Simulation summary

[SevenNet-0 (machine-learned potential)] BaPbCu4O6 (space group C2/m) (remark: doubtful: the cell and its end members may not have kept one structure): energy of mixing from BaCu2O3 and PbCu2O3 in the Cmmm structure = 5.389 meV/atom